L11 CoPt, no spin by GGA-PBE (remark: doubtful: it includes the strain energy of another functional's geometry) → energy relative to the ferromagnetically initialized state 382.1 meV per Co atom
hexagonal Co1 Cu1 in P6̄m2 by GGA-PBE → net spin moment 0.83 μB per atom
Al2 H8 Mg1, ultrathin sheet, +0.5% biaxial strain in its plane by GGA-PBEsol → strain energy -0.002 meV/atom, mean in-plane stress (σxx + σyy)/2 (negative in compression) 0.131 N/m
rhombohedral Ge1 Se1 Sn1 Te1 in R3m, +3% biaxial strain in the (0001) plane by GGA-PBEsol → a-axis length 4.303 Å, unit-cell edge length c 20.23 Å, ρ_calc 6.112 g/cm³, mean nearest-neighbour distance 2.890 Å, d_min(Ge–first shell) 2.895 Å, longest Ge bond length in the first coordination shell 3.000 Å
monoclinic Al3 As8 B5 in Cm, +2% biaxial strain in the (010) plane, other dimensions held by LDA → density of states within about 0.4 eV of the Fermi energy 0.145 states/eV per atom, strain energy 9.324 meV/atom, average in-plane stress (σxx + σyy)/2 (tensile > 0) 4.161 GPa
Ba10N5ClBr4 in R-3m by r2SCAN+rVV10 → calculated band gap 1.18 eV
4H-SnS2 in P63mc by PBE+D3(BJ) → cell volume per atom 22.6 Å^3/atom
tetragonal Cd1 Cl4 Hg1 in P4̄m2 by PBE+D3(BJ) → a-axis length 4.393 Å, unit-cell edge length c 8.217 Å, ρ_calc 4.762 g/cm³, mean nearest-neighbour distance 2.536 Å
monoclinic Ge3 S2 Se1 Sn3 Te3 in Cm by rVV10 → heat of formation -0.32 eV atom⁻¹
AuCu3-type ThSn3 in Pm-3m, -3% biaxial strain in the (001) plane by rSCAN → average in-plane stress (σxx + σyy)/2 (tensile > 0) -2.596 GPa
La2Ru3Pt3B4 in P6/mmm, -2% biaxial strain in the (10-10) plane by GGA-PBEsol → unit-cell edge length c 5.762 Å, ρ_calc 12.41 g/cm³, mean nearest-neighbour distance 2.276 Å, d_min(La–first shell) 2.797 Å, longest La bond length in the first coordination shell 3.382 Å, (101̄0) out-of-plane strain 2.150 %
trigonal Ge2 Pb5 Si5 in P3m1, at 6 GPa by MACE-MPA-0 (machine-learned potential) → cell volume per atom 25.1 Å^3/atom
trigonal Pt1 S2 in P3̄m1 by PBE+D3(BJ) → B0 61 GPa
InGaO3 in Cm by GGA-PBEsol → calculated band gap 1.41 eV; vs experimental value: InGaO3 (β-Ga2O3 type, C2/m): band gap = 3.3 eV (approximate)
trigonal Al1 Ga1 N1 P1 in P3m1, +1% biaxial strain in the (0001) plane by PET-OMAD-S+D3(BJ) (machine-learned potential) (remark: without LO-TO splitting) → top zone-centre optical mode 543 1/cm
hexagonal Hf1 N2 Zr1 in P6̄m2 by GGA-PBEsol (remark: doubtful) → average band velocity magnitude at EF 4.778 10⁵ m/s
trigonal C1 Ta1 V1 in P3m1 by GGA-PBEsol → density of states within about 0.2 eV of the Fermi energy 0.392 states/eV per atom, average band velocity magnitude at EF 2.561 10⁵ m/s
monoclinic Ge1 Ni2 Pt2 Si3 in Pm, -0.8% uniaxial strain along [010] by MACE-MPA-0 (machine-learned potential) → cell volume per atom 14.2 Å^3/atom
orthorhombic Ag1 Co1 O2 Rb1 in Cccm by PBE+U → net spin moment 0.00 μB per atom
Ge1 Se8 V3, ultrathin sheet by GGA-PBE → workfunction 5.24 eV
rhombohedral Ga2 In2 P1 Sb3 in R3m, +4.5% uniaxial strain along [11-20], other dimensions held by GGA-PBE → mean nearest-neighbour distance 2.652 Å, d_min(In–first shell) 2.687 Å, longest In bond length in the first coordination shell 2.913 Å
Sr2RuO2S2 in I4/mmm, +0.75% biaxial strain in the (110) plane by CHGNet 0.3.0 (machine-learned potential) → cell volume per atom 18.3 Å^3/atom
MgAgCoF6 in P-31c by PBE+U → heat of formation -2.47 eV atom⁻¹
rhombohedral Ge1 N4 Si2 in R3m by GGA-PBEsol → hole effective mass mh* harmonically averaged over directions 0.843 mₑ